Computed values

PdPt3Sn8 (Pm-3m)
functional: PBEsol+SOC
theoretical energy band gap: 0.00 eV

Cu2InAlSe4 (Aem2)
functional: hybrid DFT (HSE06)
theoretical lowest direct band-gap energy E_dir: 0.717 eV

Cu2CoSnS4 (Fmm2), -2% strain applied along the [010] axis
functional: MACE-MPA-0 (machine-learned potential)
E_strain: 1.644 meV atom⁻¹
uniaxial normal stress (compression negative): -1.320 GPa

BeCaTe2 (I-42d)
functional: hybrid DFT (HSE06)
formation energy per atom: -0.98 eV per atom

La2TbAg (P4/mmm)
functional: MACE-MPA-0 (machine-learned potential)
mean atomic volume: 31.6 A^3/atom

TiAl2 (P6_422)
functional: hybrid DFT (HSE06)
theoretical energy band gap: 0.00 eV

InAlZnO4 (R3m), lattice parameters set to InGaZnO4 values
functional: B3LYP
theoretical lowest direct band-gap energy E_dir: 3.781 eV

V2S3Se (P3m1), on the lattice of Cr2S3Se
functional: vdW-DF2
theoretical energy band gap: 0.00 eV

1T-SnSe2 (P-3m1), +0.75% biaxial strain in the (10-10) plane
functional: rev-vdW-DF2
remark: doubtful: the gap is so narrow that the bands may be inverted
reciprocal of the direction-averaged inverse hole effective mass: 0.629 m₀

PbSb2O6 (P-31m), +1.5% uniaxial strain along [1-100]
functional: DFT (LDA)
theoretical lowest direct band-gap energy E_dir: 2.222 eV

TiCo7 (P-6m2), +1.5% equibiaxial strain in (0001)
functional: DFT (LDA)
magnetization M: 0.95 μ_B/atom

Ni7SnAl4 (P-3m1)
functional: hybrid DFT (HSE06)
density of states N(E) averaged over approximately EF ± 0.4 eV: 0.329 states/eV per atom

AlSI (P2_1/m)
functional: DFT (LDA)
mean atomic volume: 27.7 A^3/atom

NiMoSb2 (P6_3/mmc)
functional: SCAN
remark: doubtful: it includes the strain energy of another functional's geometry
formation energy per atom: -0.02 eV per atom

Ca3PbSn2O9 (P-3m1)
functional: hybrid DFT (HSE06)
theoretical energy band gap: 2.24 eV

Cd2SnO3 (P-3m1)
functional: DFT (LDA)
density of states N(E) averaged over approximately EF ± 0.2 eV: 0.135 states/eV per atom